Computed values

[r2SCAN+U] CdCrO3 in No. 2: hull distance = 64 meV atom⁻¹, ρ = 6.19 g/cm^3
[r2SCAN+rVV10] Cu3NpBr8 in No. 166: computed band-gap energy (incl. SOC) = 0.00 eV
[r2SCAN meta-GGA] Cr2VTe4 in No. 8: site-projected magnetic moment of V = 2.31 μB
[r2SCAN meta-GGA] Ta2Pt9In in No. 123: volume per atom = 16 Å³ per atom